Computed values

rearranged form of bare β-Si3N4(0001), one impact of a neutral 50 eV Ar atom, incident along the normal, on a line that passes 1.78 Å from N 0.8 Å below the top and 0.46 Å from Si 1.9 Å below the top, slab at 0 K, depths below the host's highest atom, negative above it; r2SCAN molecular dynamics (remark: one trajectory, not a mean); kinetic energy of the projectile (at 26.7 fs) 5.66 eV; kinetic energy of the projectile (at 40.5 fs) 3.70 eV; kinetic energy of the projectile (at 87.9 fs) 1.78 eV; kinetic energy of the projectile (at 126 fs) 2.80 eV; kinetic energy of the projectile (at 142.7 fs) 2.90 eV; kinetic energy of the projectile (at 176.4 fs) 2.85 eV
initially bare Si(100), with buckled dimers (p(2×2)), after adding 13.5 F per nm², one impact of a neutral 15 eV Ar atom, incident along the normal, on a line that passes 0.72 Å from F 1.0 Å above the top and 1.81 Å from Si 0.2 Å below the top, slab at 0 K, depths below the host's highest atom, negative above it; r2SCAN molecular dynamics (remark: one trajectory, not a mean); kinetic energy of the projectile (at 1.3 fs) 15.01 eV; kinetic energy of the projectile (at 8.9 fs) 14.90 eV; kinetic energy of the projectile (at 16.7 fs) 13.55 eV; kinetic energy of the projectile (at 25.5 fs) 7.09 eV; kinetic energy of the projectile (at 39.7 fs) 3.52 eV; kinetic energy of the projectile (at 55.8 fs) 2.53 eV
α-quartz SiO₂(0001) with 9.7 geminal silanols per nm², one impact of a neutral 25 eV Ar atom, incident along the normal, aimed at a point 0.1 Å from the highest Si atom, on a line that passes 1.36 Å from O at the top and 1.42 Å from O 0.2 Å below the top, slab at 0 K, depths below the host's highest atom, negative above it; r2SCAN molecular dynamics (remark: the total energy wasn't well conserved; one trajectory, not a mean); kinetic energy of the projectile (at 1.2 fs) 25.01 eV; kinetic energy of the projectile (at 7.1 fs) 24.78 eV; kinetic energy of the projectile (at 13 fs) 23.11 eV; kinetic energy of the projectile (at 20.4 fs) 14.99 eV; kinetic energy of the projectile (at 27.6 fs) 4.91 eV; kinetic energy of the projectile (at 32.1 fs) 1.44 eV
GaN(0001) with θ(Cl) = 3/4 ML, 1 ML being one per top Ga, one impact of a neutral 50 eV Ar atom, along the surface normal, aimed 0.1 Å off the outermost atom (Cl), line of flight 0.13 Å from Cl located 2.1 Å above the top and 0.40 Å from Ga at the top, substrate at 0 K, depths positive below the host's highest atom, negative above; r2SCAN molecular dynamics (remark: one trajectory, not a mean); kinetic energy of the projectile (at 0.8 fs) 50.02 eV; kinetic energy of the projectile (at 5 fs) 49.95 eV; kinetic energy of the projectile (at 9.2 fs) 48.87 eV; kinetic energy of the projectile (at 13.5 fs) 41.63 eV; kinetic energy of the projectile (at 18.8 fs) 13.02 eV; kinetic energy of the projectile (at 20.1 fs) 6.92 eV